NHNH on the (211) surface of iridium / RPBE//rev-vdW-DF2 (remark: the same calculation in rev-vdW-DF2 missed its lab check) / adsorption energy E_ads (negative = bound): -2.32 eV / formation energy w.r.t. NH3(g) + H2(g): 0.93 eV
SiCl2(ads) on surface-fluorinated α-phase Al2O3(0001) with 15.3 bridging F per 100 Å², 0.73 intact molecules per nm² / rev-vdW-DF2//r2SCAN+rVV10 (remark: not checked against measurements) / adsorption energy (negative if bound): -0.25 eV
AlCl3 adsorbed on hydroxylated monoclinic ZrO2(001), with 7.5 bridging OH per nm², coverage 0.93 per nm², intact / RPBE-D3//r2SCAN+rVV10 (remark: not checked against measurements; counts from the monomer, though the vapour can be largely dimers) / adsorption energy (negative if bound): -2.10 eV
CH3 adsorbed on Rh(111) precovered with 9.9 CO per nm², 1.01 nm² cell / RPBE//rev-vdW-DF2 (remark: the same calculation in rev-vdW-DF2 missed its lab check on clean surfaces) / adsorption energy E_ads (negative = bound): -0.64 eV / ΔE_ads relative to the clean surface (positive = weaker adsorption): 0.78 eV
SiHMe3 adsorbed on hydroxylated monoclinic HfO2(-111), with 2.3 terminal OH and 2.3 bridging OH per nm², coverage 0.76 per nm², intact / HSE06-D3//r2SCAN+rVV10 (remark: not checked against measurements) / adsorption energy (negative if bound): -0.93 eV
Mo(C6H6)2 adsorbed on Mo(110) precovered with 9.1 NH per nm², 1.75 nm² cell / rev-vdW-DF2 (remark: this method missed its lab check on clean surfaces; the layer rearranges into a higher form than its reference, and a lower one may exist) / adsorption energy E_ads (negative = bound): -1.16 eV / ΔE_ads relative to the clean surface (positive = weaker adsorption): 0.87 eV
Co(0001) with adsorbed TiCl4 and no other surface species or termination layer, 1.19 intact molecules per nm² / vdW-DF2 (remark: the same calculation in r2SCAN+rVV10 missed its lab check) / adsorption energy (negative if bound): -1.04 eV
AlH(CH3)2* on Al/Ni-terminated NiAl(110) / r2SCAN+rVV10//rev-vdW-DF2 (remark: the same calculation in rev-vdW-DF2 missed its lab check) / adsorption energy E_ads (negative = bound): -2.09 eV / formation energy referenced to solid Al and gas-phase CH4 and H2: -0.13 eV